Simulation summary

[PBEsol] CaCuPd3Zn2 [Fmm2, No. 42]: electronic DOS in a window of about ±0.4 eV centered on the Fermi energy = 0.362 states/eV per atom, alloy formation enthalpy from the I4/mmm parent compounds CaCu4Zn2 and CaPd4Zn2 = -34.24 meV/atom
[LDA] Pd2CuIn4 [R-3m], neutral Cu-on-Pd antisite, 28-atom cell: electronic DOS in a window of about ±0.4 eV centered on the Fermi energy = 0.418 states/eV per atom
[AM05] LaNi9In2 [P4/mbm, No. 127], (1 0 0) face, 4.1 Å film: work function φ = 4.33 eV
[r²SCANh] MnAlF5 [Cmcm], Cu substituting for Mn, 1 in 6: calculated widest DOS gap near the Fermi level E_F = 3.492 eV, calculated occupied-unoccupied gap = 1.492 eV, total magnetization of the cell = 26 μB, largest local magnetic moment (spin contribution) = 4.393 μB
[r²SCAN+SOC] Ba2Pt2In [C2/c, No. 15], (0 1 0) face, 12.4 Å film: work function φ = 2.65 eV
[mTASK] HfPd2In, (110)-oriented film, about 10 Å thick, with Al for the outermost In: work function φ = 3.74 eV
[PET-OMat-S (machine-learned potential)] LaIn3Bi2 [C2/c, No. 15]: G_H = 10.82 GPa, Hill-averaged Young's modulus = 29.84 GPa, Poisson's ratio (Voigt–Reuss–Hill average) = 0.379, polycrystalline longitudinal sound velocity = 2.582 km/s, polycrystalline transverse sound velocity = 1.138 km/s, θ_D from the mean sound velocity = 123.3 K
[r²SCAN] BaSr2Zn [P4mm, No. 99] (remark: doubtful): average Fermi velocity = 2.943 10⁵ m/s